DFT results

Calculations on Co [P63/mmc] (in biaxial tension in (10-10), equal strains in the plane, free along its normal) with PBEsol yield a length of the most stretched Co–Co bond at 0% biaxial strain of 2.457 angstrom, a length of the most stretched Co–Co bond at 0.8% biaxial strain of 2.477 angstrom, a length of the most stretched Co–Co bond at 2% biaxial strain of 2.506 angstrom, a length of the most stretched Co–Co bond at 4% biaxial strain of 2.556 angstrom and a length of the most stretched Co–Co bond at 6% biaxial strain of 2.605 angstrom.